formula & symmetry & system & theory & remark & result \\
\hline
Ga10PdSr2 & No. 139 & substitutional potassium impurity at the strontium site, site fraction 1/4 & r2SCAN & - & density of states within about 0.4 eV of the Fermi level 0.272 states/eV per atom \\
Cu2HgSnS2Te2 & Fmm2 & In substituting for Hg, 1 in 4 & BEEF-vdW & - & density of states within about 0.4 eV of the Fermi level 0.200 states/eV per atom \\
TaPt2 & I4/mmm & - & optB88-vdW & - & density of states within about 0.4 eV of the Fermi level 0.397 states/eV per atom \\
Fe4TaHf & No. 216 & - & MS-PBEl & - & density of states within about 0.4 eV of the Fermi level 0.752 states/eV per atom; spin polarisation near the Fermi level -23.24 %; largest spin moment on one atom 1.981 μB \\
CuAl2-type Ta2Ni & I4/mcm & Na substituting for Ta, 1 in 16 & HSE06 & - & density of states within about 0.4 eV of the Fermi level 0.663 states/eV per atom \\
Ir7Co4Fe & No. 10 & - & PBEsol & - & density of states within about 0.4 eV of the Fermi level 1.270 states/eV per atom; spin polarisation near the Fermi level -0.86 %; shear modulus (Hill average) 180.2 GPa; Young's modulus (Hill average) 450.2 GPa; highest zone-centre vibration of the computed cell 258.1 cm⁻¹; largest spin moment on one atom 2.314 μB \\
Mo2V2Ge3Si5 & No. 38 & substitutional hafnium impurity at the vanadium site (next to 3 Ge and 7 Si), site fraction 1/6 & HSE12 & - & density of states within about 0.4 eV of the Fermi level 0.227 states/eV per atom \\
AlZn7 & No. 187 & substitutional cadmium impurity at the zinc site (site 3 of 3), site fraction 1/21 & mTASK & - & density of states within about 0.4 eV of the Fermi level 0.183 states/eV per atom \\
GaFe2 & No. 11 & - & r2SCAN & - & density of states within about 0.4 eV of the Fermi level 0.461 states/eV per atom; spin polarisation near the Fermi level -27.17 %; largest spin moment on one atom 2.768 μB \\
TiSnPt2Se8 & C2/m & - & HSE06 & - & density of states within about 0.4 eV of the Fermi level 0.146 states/eV per atom \\
rock-salt HfC & Fm-3m & Rh substituting for Hf, 1 in 16 & PBEsol & - & density of states within about 0.4 eV of the Fermi level 0.235 states/eV per atom \\
Ni4AuZr & No. 216 & - & HLE17 & doubtful: the average over energy may be far from the value at the Fermi level itself, and can even change the other way & density of states within about 0.4 eV of the Fermi level 0.666 states/eV per atom \\
Sn6Ge5Si & No. 156 & - & HSEsol & - & density of states within about 0.4 eV of the Fermi level 0.119 states/eV per atom \\
L21 InCo2Cr & - & - & HSE06 & - & density of states within about 0.4 eV of the Fermi level 0.462 states/eV per atom; spin polarisation near the Fermi level 3.64 %; largest spin moment on one atom 3.203 μB \\
BaAu4Bi & F-43m & Ag substituting for Au, 1 in 16 & HSE06 & - & density of states within about 0.4 eV of the Fermi level 0.262 states/eV per atom \\
CsCl-type AlNi & - & substitutional scandium impurity at the nickel site, site fraction 1/16 & r2SCAN+rVV10 & - & density of states within about 0.4 eV of the Fermi level 0.476 states/eV per atom \\
InNb3 & No. 223 & - & r2SCAN & - & density of states within about 0.4 eV of the Fermi level 1.266 states/eV per atom \\
WTiN2 & No. 156 & neutral titanium-on-tungsten antisite defect (site 1 of 2), 32 atoms/cell & rev-vdW-DF2 & - & density of states within about 0.4 eV of the Fermi level 0.549 states/eV per atom \\
Co3Fe5B4 & No. 8 & substitutional nickel impurity at the iron site (site 4 of 5), site fraction 1/15 & HSE06 & - & density of states within about 0.4 eV of the Fermi level 0.276 states/eV per atom; spin polarisation near the Fermi level -13.93 %; net spin moment of the cell 51.16 μB; largest spin moment on one atom 3.060 μB \\
Mg4LaZn & Pmma & neutral Mg-on-Zn antisite, 24-atom cell & PBEsol & - & density of states within about 0.4 eV of the Fermi level 0.577 states/eV per atom \\
In5N2PAs2 & Imm2 & neutral N vacancy, 30-atom cell & LDA & - & density of states within about 0.4 eV of the Fermi level 0.165 states/eV per atom \\
Ga3PdPt4La2 & No. 21 & - & HSEsol & - & density of states within about 0.4 eV of the Fermi level 0.372 states/eV per atom \\
Cr4ZnCuS8 & No. 119 & - & LDA (VWN) & - & density of states within about 0.4 eV of the Fermi level 0.371 states/eV per atom; spin polarisation near the Fermi level 73.76 %; largest spin moment on one atom 2.569 μB \\
Ni3CoSi8 & No. 65 & neutral native silicon interstitial, 24 atoms/cell & LAK & - & density of states within about 0.4 eV of the Fermi level 0.260 states/eV per atom \\